Formula & Symmetry & Method & Theoretical band gap [eV] \\
\hline
LaYRh6B4 & Pmmm & DFT (r2SCAN) & 0.00 \\